| Crystal | Symmetry | Functional | Result |
|---|---|---|---|
| Mg2C | Fm-3m | optB86b-vdW | calculated smallest valence-to-conduction band gap at the same k-point 1.514 eV |
| NbZn₂Tl intermetallic | P4/mmm | r2SCAN | bulk modulus B0 122 GPa |